Relaxed structures from a DFT study of interstitial O near the interface of amorphous HfO2 on amorphous InGa3Zn2O8

They can include metastable forms and reference structures, such as a clean host or a free molecule. Learned potentials proposed many of the starting structures, and made any amorphous part.

A periodic cell (Ga60Hf80In20O321Zn40, charge -1, net moment 1 μB), relaxed in HSE06:
521
Lattice="11 11 0 -11 11 0 0 0 25.96" pbc="T T T"
O -4.676 8.384 0.029
O 6.255 8.406 0.032
Ga 0.862 4.832 0.212
Ga 0.868 15.877 0.151
O 0.624 1.314 0.388
O 0.633 12.338 0.372
Ga 1.802 9.313 0.567
Ga -9.177 9.351 0.569
O -6.655 10.979 0.659
O 4.256 10.983 0.669
O 4.535 16.738 0.717
O 4.494 5.748 0.753
O 0.617 7.937 0.787
O 0.475 19.112 0.839
O -7.533 8.45 0.888
O 3.451 8.454 0.93
O -0.714 16.864 0.925
O -0.743 5.814 0.988
Zn -6.24 12.888 0.983
Zn 4.754 12.887 0.973
In -1.28 2.408 1.088
In -1.264 13.456 1.089
O 7.718 9.929 1.337
O -3.3 9.985 1.342
O 1.83 16.516 1.645
O 1.823 5.473 1.711
O -3.807 5.838 1.714
Zn 7.282 11.823 1.713
Zn -3.725 11.875 1.719
O -3.823 16.858 1.715
Zn -3.907 7.942 1.793
Zn 7.067 7.962 1.792
In -1.206 20.782 1.831
In -1.237 9.842 1.863
O 1.005 10.336 1.931
O -9.943 10.364 1.957
Ga -6.477 9.773 2.087
Ga 4.486 9.763 2.092
Ga -9.602 12.283 2.134
Ga 1.388 12.282 2.122
O 6.206 13.597 2.146
Zn -5.311 15.589 2.077
Zn 5.708 15.561 2.088
O -7.848 13.011 2.185
O 3.137 13.023 2.172
O -4.794 13.633 2.154
Ga 0.513 17.775 2.25
Ga 0.503 6.744 2.288
O -1.95 7.8 2.341
O 0.583 3.003 2.403
O 0.581 14.019 2.389
In 3.481 17.759 2.412
O -1.984 18.758 2.37
Ga -2.099 5.568 2.535
In 3.45 6.761 2.462
O 9.349 11.835 2.467
O -1.653 11.89 2.486
O -2.091 14.749 2.547
Ga -2.105 16.639 2.541
O -2.11 3.687 2.555
Zn 2.625 3.824 2.712
Zn 2.603 14.842 2.68
O -5.774 8.071 2.856
O 5.207 8.072 2.876
O 5.763 11.036 2.982
O -5.223 11.06 3
O 1.739 18.849 3.111
O 1.695 7.844 3.167
O 4.223 4.908 3.384
O 4.217 15.906 3.354
O -7.639 10.156 3.471
O 3.32 10.169 3.462
O -0.397 16.795 3.538
O -0.413 5.765 3.574
Zn 7.542 13.841 3.629
Zn -3.452 13.911 3.61
Ga -9.466 9.648 3.725
Ga 1.491 9.658 3.727
Zn -6.947 12.004 3.708
Zn 4.035 12.01 3.689
Ga 0.166 4.043 3.895
Ga 0.148 15.065 3.877
O -0.721 9.654 4
O -0.715 20.631 3.978
O -9.822 11.742 4.086
O 1.163 11.75 4.063
O -2.824 6.049 4.281
O -2.802 17.043 4.321
In -1.96 7.951 4.487
Ga -4.251 10.646 4.477
Ga 6.74 10.647 4.468
In -0.918 11.808 4.51
In 10.09 11.776 4.498
In -1.962 18.959 4.507
O 1.895 4.248 4.582
O 1.886 15.263 4.551
Ga -5.569 7.872 4.705
Ga 5.438 7.875 4.718
O -3.913 8.879 4.681
O 7.087 8.884 4.691
O 3.464 6.898 4.884
O 8.022 11.961 4.933
O 3.467 17.891 4.876
O -0.762 2.944 5.037
O -2.974 11.954 4.955
O -0.761 13.97 5.04
O -4.385 14.571 5.106
O 6.593 14.567 5.088
Ga 3.447 16.049 5.142
Ga 3.45 5.054 5.162
O -7.307 12.958 5.282
O 3.684 12.95 5.273
Ga -3.786 5.192 5.545
O 1.604 9.32 5.582
Ga -3.781 16.197 5.576
O 1.604 20.277 5.571
O -5.104 6.437 5.71
O 5.9 6.445 5.729
O -5.13 11.235 5.981
O 5.87 11.246 5.969
In -9.097 12.268 6.015
In 1.898 12.254 6.01
Ga 2.75 8.039 6.11
Ga 2.753 19.009 6.123
Zn -5.93 13.913 6.172
Zn 5.063 13.9 6.172
O -6.438 8.689 6.322
O 4.562 8.703 6.328
O -1.274 7.897 6.441
O -1.276 18.9 6.459
O -0.195 0.324 6.554
O -0.197 11.337 6.555
Zn -0.002 9.328 6.671
Zn 0.014 20.318 6.679
Ga -0.576 3.395 6.801
O 4.078 4.543 6.828
Ga -3.548 12.103 6.765
Ga 7.457 12.107 6.763
Ga -0.56 14.403 6.809
O 4.058 15.525 6.817
Ga -6.274 10.372 7.096
Ga 4.732 10.391 7.099
O 1.036 2.648 7.308
O -0.47 5.144 7.275
O -3.053 5.18 7.258
O 1.047 13.642 7.313
O -0.466 16.145 7.302
O -3.057 16.187 7.295
Zn -5.348 7.236 7.405
Zn 5.645 7.248 7.421
O -7.984 11.004 7.369
O 3.02 11.017 7.38
O -1.919 2.316 7.58
Ga -1.883 6.609 7.609
O -4.672 13.325 7.572
O -1.911 13.332 7.592
O 6.322 13.318 7.574
Ga -1.884 17.618 7.627
O 2.031 7.446 7.689
O 2.03 18.427 7.703
O -2.692 10.767 7.793
O 8.311 10.764 7.781
O -3.594 7.642 8.209
O 7.396 7.655 8.224
Ga -1.081 11.646 8.204
Ga 9.926 11.631 8.207
Zn 0.909 5.911 8.254
Zn 0.91 16.903 8.294
O -5.222 10.37 8.586
O 5.779 10.403 8.587
In -3.321 3.614 8.686
O 0.393 9.831 8.654
In -3.318 14.611 8.711
Ga 4.199 15.678 8.748
O 0.393 20.818 8.652
Ga 4.2 4.692 8.76
Ga -3.552 9.404 8.839
Ga 7.437 9.424 8.841
O -6.47 6.672 8.868
O 4.534 6.682 8.898
Ga -8.814 10.36 8.891
Ga 2.189 10.36 8.892
Zn 1.734 2.675 9.019
Zn 1.771 13.678 9.022
O -7.252 13.901 9.111
O 3.764 13.884 9.145
O -0.804 6.905 9.199
Zn -5.501 12.521 9.151
Zn 5.502 12.529 9.19
O -0.815 17.904 9.217
Ga 2.832 7.413 9.421
Ga 2.842 18.4 9.436
O -5.005 15.651 9.539
O 5.991 15.651 9.511
O 2.351 5.49 9.564
O -7.559 9.189 9.556
O 3.446 9.195 9.564
O 2.365 16.471 9.598
O -9.059 11.805 9.949
Ga -0.286 8.705 10.003
O 1.948 11.795 9.97
O -1.094 12 10.037
O 9.938 11.991 10.038
Ga -0.287 19.715 10.017
O -2.063 9.329 10.117
O 8.931 9.347 10.113
O -3.83 13.064 10.114
O 7.182 13.082 10.122
In -4.674 6.63 10.163
In 6.328 6.643 10.184
O -2.152 4.188 10.416
O -4.584 8.815 10.459
O 6.41 8.839 10.467
O -2.191 15.174 10.498
O 1.333 7.854 10.582
Ga -6.134 9.892 10.627
O 1.334 18.847 10.588
Ga -1.44 5.868 10.673
Ga 4.85 9.877 10.678
O -6.188 11.707 10.705
Ga -1.468 16.876 10.686
O 1.138 3.179 10.77
O 4.829 11.693 10.761
O 1.094 14.17 10.752
Ga -2.696 11.923 10.998
Ga 8.337 11.962 11.001
O -2.854 6.864 11.15
Zn 0.49 11.474 11.149
In -7.645 13.08 11.119
Zn -10.47 11.483 11.185
In 3.334 13.002 11.179
O -2.857 17.891 11.164
Ga 1.847 4.869 11.379
Ga 1.829 15.823 11.409
Zn 7.358 14.515 11.629
O 3.533 4.099 11.65
O -0.017 5.342 11.684
Ga -3.065 8.806 11.668
Ga 7.934 8.844 11.661
Zn -3.775 14.444 11.664
O 3.512 15.01 11.701
O -0.045 16.342 11.683
O -5.917 6.636 11.83
O 0.087 9.625 11.83
O 0.079 20.617 11.825
O 5.211 6.619 11.922
In -0.712 14.138 12.041
In -0.598 3.109 12.14
O -3.347 10.682 12.176
O 7.665 10.731 12.187
O -6.481 9.39 12.345
O 4.494 9.336 12.377
Ga 1.143 8.07 12.477
O -2.601 13.063 12.503
O 8.482 13.102 12.496
Ga 4.745 16.025 12.511
Ga 1.137 19.055 12.479
Ga 4.773 5.02 12.571
O 2.1 6.362 12.797
O -8.068 12.072 12.834
O 2.076 17.325 12.798
O 0.15 1.267 12.933
O 2.867 11.988 12.924
O 0.049 12.303 12.856
O 6.229 15.082 12.996
Zn -5.33 8.044 13.114
O -4.955 14.815 13.073
Zn 5.712 8.056 13.206
O 1.239 14.755 13.334
O 1.269 3.746 13.376
O -0.403 7.445 13.383
O -3.421 8.23 13.352
O 7.611 8.297 13.351
O -0.402 18.445 13.405
Zn -7.583 10.287 13.519
Zn -0.606 10.423 13.463
Zn 10.363 10.427 13.452
Zn 3.467 10.233 13.628
O -1.308 4.251 13.787
O -1.375 15.226 13.762
Hf 0.254 5.557 13.862
Hf 0.176 16.535 13.854
O 2.109 8.652 14.036
O 2.164 19.637 14
Hf -3.587 11.814 14.071
Hf 7.429 11.819 14.09
Hf 1.648 13.012 14.099
Hf 1.839 2.021 14.168
O 4.242 16.203 14.336
O 4.28 5.306 14.357
Zn -2.032 7.532 14.508
Zn -2.049 18.583 14.531
Hf 3.175 6.961 14.689
O -2.098 10.7 14.694
O 8.869 10.687 14.726
O 5.772 13.034 14.749
Hf 3.126 17.892 14.668
O -6.076 7.81 14.884
O -5.268 12.832 14.927
O 4.903 7.988 14.968
O 0.428 10.67 15.104
Hf 5.665 15.011 15.079
O 0.295 21.484 15.134
O -4.817 10.443 15.193
Hf -5.669 14.785 15.196
O 1.649 5.75 15.349
O 6.11 10.624 15.286
O -8.006 10.972 15.295
O -2.494 13.134 15.313
O 8.576 13.143 15.317
O 1.595 16.668 15.321
O -7.797 13.923 15.44
O 3.251 10.652 15.509
O 3.116 13.544 15.489
O -3.731 5.051 15.614
O -0.928 5.974 15.598
O -3.945 15.891 15.632
O -1.017 16.952 15.587
Hf -2.083 15.148 15.732
O 0.697 1.924 15.836
Hf -1.898 4.127 15.774
O 0.542 13.063 15.785
Hf -9.395 9.46 16.145
Hf 9.99 11.8 16.106
Hf -1.061 11.852 16.089
Hf 4.612 11.986 16.122
O -3.064 18.917 16.135
O -2.944 7.911 16.151
Hf 1.569 9.443 16.164
Hf -4.83 8.679 16.297
Hf -6.276 11.517 16.271
Hf 6.139 8.847 16.444
O 2.716 7.689 16.607
O 2.668 18.635 16.562
O -0.012 8.13 16.777
O -0.027 19.091 16.759
O -0.027 4.058 16.939
O -0.069 15.087 16.989
Hf 0.633 17.177 17.043
Hf 0.652 6.225 17.064
O 5.407 14.912 17.072
Hf 1.913 3.04 17.154
O -6.428 9.647 17.174
Hf 1.832 13.988 17.154
O -5.677 14.908 17.202
O -5.51 7.094 17.514
O -1.098 10.398 17.512
O 9.91 10.375 17.547
O 5.465 7.148 17.561
O 5.932 12.166 17.639
O -2.528 4.243 17.698
O -2.579 15.285 17.7
Hf -4.136 5.535 17.847
Hf -1.947 8.51 17.829
O -9.052 10.34 17.81
O -5.034 12.003 17.795
O -7.497 12.793 17.828
Hf -4.237 16.528 17.848
Hf -1.905 19.451 17.755
O -1.404 1.821 17.881
O 4.875 9.685 17.92
O 2.081 10.144 17.89
O -1.454 12.857 17.863
O 3.481 12.855 17.886
O 2.15 4.868 18.014
O -3.755 9.508 18.033
O 7.401 9.601 17.974
O 2.14 15.837 17.985
Hf -7.258 7.98 18.417
Hf 3.679 8.034 18.452
O 1.039 12.808 18.597
O 1.075 2.015 18.684
O -2.781 6.801 18.703
O -2.806 17.8 18.691
Hf 5.264 13.795 18.837
Hf -0.868 3.618 18.866
O -0.247 5.732 18.872
Hf -5.734 13.703 18.876
Hf -0.938 14.656 18.856
O -0.251 16.765 18.891
O 1.671 7.505 19.012
O 1.706 18.533 18.998
Hf 6.353 10.887 19.235
Hf -0.901 11.454 19.236
Hf 9.973 11.404 19.285
Hf 2.647 11.496 19.323
Hf -8.438 11.592 19.324
Hf -4.542 10.84 19.464
O -4.863 15.633 19.527
O 6.101 15.692 19.464
O -0.853 8.39 19.576
O 3.832 17.339 19.634
O -0.883 19.408 19.555
O 3.853 6.401 19.68
O -5.905 9.008 19.682
O 6.898 13.052 19.814
Hf 1.77 5.627 19.933
O -4.077 13.002 19.896
Hf 1.775 16.626 19.911
O -7.908 9.552 20.011
O -6.428 11.902 20.042
O 4.599 11.914 20.001
O 3.232 9.394 20.103
O -2.544 10.698 20.117
O 8.289 10.784 20.143
O -2.136 4.487 20.214
O -10.308 10.808 20.165
O 0.774 10.781 20.165
O 0.725 14.912 20.321
O -2.132 15.509 20.257
O 0.666 3.965 20.412
Hf -1.532 6.461 20.436
O -6.848 14.407 20.445
Hf -1.56 17.495 20.432
O -1.192 2.084 20.476
Hf 0.963 8.77 20.544
O -1.136 13.081 20.45
O 4.183 14.422 20.456
Hf 0.948 19.778 20.487
O 6.094 9.717 20.958
O 2.353 12.605 21.143
Hf 4.718 5.29 21.213
O -8.704 12.639 21.186
Hf 4.744 16.306 21.203
O 0.412 6.777 21.274
O -2.906 7.697 21.328
Hf 7.631 14.25 21.258
Hf -3.428 14.299 21.274
O 0.412 17.805 21.259
O -2.963 18.679 21.333
O -4.643 10.069 21.444
Hf 0.552 13.302 21.52
Hf 0.497 2.328 21.562
Hf -6.56 9.095 21.748
O 2.661 16.599 21.742
O 2.652 5.589 21.756
Hf 8.05 9.616 21.829
Hf 4.333 9.023 21.887
Hf -2.736 9.625 21.933
O -0.788 20.485 21.933
O -4.355 4.88 21.991
O -5.659 7.19 21.989
O 5.265 7.166 22.037
O -0.582 9.495 22
Hf -6.837 12.991 22.027
Hf 4.203 12.997 22.012
O -4.392 15.917 22.039
O 2.333 19.437 22.082
O 2.272 8.413 22.18
O -1.855 5.672 22.427
O 4.196 10.948 22.536
O -6.903 10.956 22.51
O 6.216 13.123 22.504
O -4.824 13.192 22.537
O -1.883 16.715 22.468
Hf -3.716 6.653 22.922
O -2.333 13.829 22.921
O -6.803 14.973 22.918
O 4.236 14.969 22.909
O -2.328 2.835 22.958
Hf -3.781 17.678 22.956
Hf 1.666 17.803 23.049
Hf 1.61 6.731 23.091
O 0.451 14.477 23.125
O 0.452 3.474 23.181
O 0.473 11.949 23.242
O 0.404 0.934 23.264
O 7.167 8.707 23.509
O 8.62 10.772 23.494
O -3.532 8.613 23.623
O -2.197 10.758 23.599
Hf -0.389 21.163 23.725
Hf -0.208 10.148 23.832
Hf -1.35 15.376 23.849
Hf -1.384 4.4 23.93
O 0.311 8.155 23.998
O -6.606 8.924 23.968
O 4.248 8.915 24.036
O 3.159 12.703 24.046
O 0.349 19.238 23.951
O -7.823 12.712 24.065
O 3.098 6.346 24.418
Hf -3.913 13.215 24.398
Hf 7.096 13.172 24.393
O 3.125 17.385 24.397
O -5.178 5.966 24.46
O 5.788 5.962 24.499
Hf -7.051 10.832 24.543
O 0.322 16.81 24.481
O 0.315 5.767 24.552
Hf 3.915 10.853 24.565
Hf 1.269 2.175 24.682
O -2.439 6.363 24.713
O -4.883 11.298 24.661
O 6.038 11.296 24.699
Hf 1.265 13.211 24.663
O -2.525 17.607 24.733
Hf 4.125 4.477 24.796
Hf 4.151 15.499 24.787
O 1.879 10.249 24.961
O -9.01 10.275 24.982
O -2.964 14.94 25.048
O -2.973 3.839 25.136
Hf -3.447 9.973 25.189
Hf 7.482 9.954 25.168
Hf -6.323 7.477 25.322
Hf -0.818 7.337 25.432
Hf 4.623 7.446 25.367
O -5.577 14.014 25.417
O 5.409 14.002 25.396
Hf -0.797 18.365 25.363
O 2.327 3.812 25.505
O -0.326 14.516 25.529
O 2.333 14.848 25.455
O -1.42 20.407 25.483
O -0.334 3.483 25.561
O -1.331 9.394 25.61
Zn -3.805 5.429 25.814
Zn -3.771 16.491 25.811
O 8.184 12.22 25.888
O -2.799 12.319 25.914
